Computed values

At the MACE-MPA-0 (machine-learned potential) level, AgRu₂W (Ama2, #40) shows a bulk modulus of 252 GPa.